HSE06 predicts that Bi1 Cs5 Mo4 O16 (space group C2/c) has a calculated band gap of 4.87 eV. r2SCAN+rVV10 gives C$_{11}$H$_{9}$N$_{5}$O$_{8}$ (space group Cc) a mean Bader charge (C) of 0.38 e, a mean Bader charge (H) of 0.33 e, a mean Bader charge (O) of -0.68 e and a mean Bader charge (N) of -0.34 e. r2SCAN predicts that Mg1 Pt2 Sr2 (space group Immm) has a states at the Fermi level per eV per atom of its element (Sr 4d) of 0.46 and a states at the Fermi level per eV per atom of its element (Pt 5d) of 0.16. r2SCAN predicts that Hf6NiAl2 (space group P-62m) has a volume of 19.5 Å³ per atom.